Computed values

- tetragonal As3 Ca2 Mg1 Rh4 (space group P-4m2, No. 115): HSEsol DOS within ~0.4 eV of E_F 0.396 states/eV per atom
- L12 TaCo3, substitutional Ca impurity at the Ta site, site fraction 1/8: SCAN+rVV10 DOS within ~0.4 eV of E_F 0.872 states/eV per atom
- tetragonal Ba2 In1 O1 Sr1 (space group P4/mmm, No. 123), substitutional Rb impurity at the Ba site, site fraction 1/12: DFT-r2SCAN DOS within ~0.4 eV of E_F 0.611 states/eV per atom
- Sn2Ge3 (space group I41), neutral Ge interstitial, 30-atom cell: DFT-PBEsol DOS within ~0.4 eV of E_F 0.225 states/eV per atom
- orthorhombic Al1 Mg2 Pt3 (space group Cmmm, No. 65), substitutional Cd impurity at the Mg site (site 3 of 3), site fraction 1/12: r²SCAN+D3(BJ) DOS within ~0.4 eV of E_F 0.223 states/eV per atom
- rock-salt HfN (space group Fm-3m): DFT (LDA) DOS within ~0.4 eV of E_F 0.298 states/eV per atom, Hill-averaged shear modulus G_H 176.5 GPa, modulus of elasticity (Hill average) 443.4 GPa, elastic stiffness c11 674.8 GPa, elastic stiffness c12 117.3 GPa, elastic stiffness c44 128.8 GPa [measured: shear modulus 202 GPa (cubic), Young's modulus 498 GPa (rock salt, orientation average from single-crystal elastic constants), C11 679 GPa (rock salt), C12 119 GPa (rock salt), C44 150 GPa (rock salt)]
- MgYAu2 (space group P4/mmm): DFT-HSE06 DOS within ~0.4 eV of E_F 0.392 states/eV per atom
- triclinic ordered NbMoS2.5Se1.5 (space group P1, No. 1), substitutional P impurity at the Se site (site 1 of 3), site fraction 1/6: rVV10 DOS within ~0.4 eV of E_F 0.601 states/eV per atom